Calculated properties

Compound & Symmetry & Method & Remark & Electron band mass [mₑ] \\
\hline
Ag2CuAsS4 & I-4 & mTASK & - & 0.22 \\
Cd$_2$Na$_2$Cs$_2$Te$_3$Se & C2, #5 & DFT-PBEsol & - & 0.16 \\
BaAgBiS3 & P21/m, No. 11 & SCAN+rVV10 & - & 0.39 \\
LaSrAsS & R3m, #160 & DFT-PBEsol & - & 0.31 \\
AlGaScN$_3$ & Imm2, #44 & DFT (LDA) & - & 0.48 \\
Zn$_3$BeSeTe$_3$ & Amm2, #38 & AM05+U & - & 0.15 \\
Ga$_6$P$_3$As$_2$Sb & Pmm2, #25 & DFT-PBEsol & - & 0.06 \\
Na2YInO4 & P2/m & DFT-HSE06 & - & 0.34 \\
V$_2$ScLuO$_8$ & I$\bar{4}$m2, #119 & DFT-PBEsol & - & 1.07 \\
W2MoS5Te & Cm & HSE06+D3(BJ) & doubtful & 0.63 \\
CsKAuP & Ama2 & DFT-r2SCAN & - & 0.66 \\
PbLaO$_2$Br & I4mm, #107 & DFT (LDA) & - & 0.42 \\
SnPtS$_2$Se & C2/m, #12 & DFT-HSE06 & - & 0.37 \\
B$_4$P$_2$AsSb & P$\bar{4}$m2, #115 & GFN1-xTB (tight binding) & - & 0.50 \\
Hf$_2$PbSrO$_6$ & Imm2, #44 & DFT-r2SCAN & - & 0.47 \\
CaSiN$_2$ & I$\bar{4}$2d, #122 & mTASK & - & 1.41 \\
In$_2$RbClBr$_2$ & I4/mmm, #139 & DFT-r2SCAN & - & 0.42 \\
Cu4Hg2SiGeS8 & Pm & HISS & - & 0.22 \\
NaK$_3$Rb$_2$O$_2$Te & Pmm2, #25 & r2SCAN+D4 & - & 0.46 \\
GaAlSSe$_2$ & Cc, #9 & DFT-PBEsol & - & 0.26 \\
GaInBP$_3$ & P3m1, #156 & WC & doubtful: the gap is so narrow that the bands may be inverted & 0.12 \\
AlInAu$_2$S$_2$Se$_2$ & C2, #5 & DFT-r2SCAN & - & 0.28 \\
Bi$_2$Mg$_2$BaO$_8$ & R$\bar{3}$, #148 & DFT-r2SCAN & - & 0.37 \\
HgCaBaF$_6$ & Imm2, #44 & DFT-PBEsol & - & 0.71 \\
Al$_2$GaInSb$_4$ & Cm, #8 & GAM & - & 0.04 \\
SnAl$_2$O$_5$ & Cmcm, #63 & DFT (LDA) & - & 0.38 \\
Bi$_2$BaO$_6$ & P$\bar{3}$1m, #162 & DFT-r2SCAN & - & 0.46 \\
In$_4$TeSe$_2$S & Pm, #6 & EV93 & - & 0.17 \\
Ga$_4$SiGeSe$_2$ & I$\bar{4}$, #82 & DFT-PBEsol & - & 0.05 \\
AlGa$_2$Sb$_2$As & Imm2, #44 & AM05 & - & 0.04 \\
TaAg$_7$O$_6$ & R3, #146 & r2SCAN+D3(BJ) & - & 0.48 \\
AuZrMgLi & F$\bar{4}$3m, #216 & DFT-r2SCAN & - & 0.45 \\